Computed values

- Cs2CdGeS4 [Fddd]: r2SCAN+rVV10 a-axis hole effective mass 1.2 m0, hole effective mass along [001] 1.4 m0, hole effective mass along the b axis 6.1 m0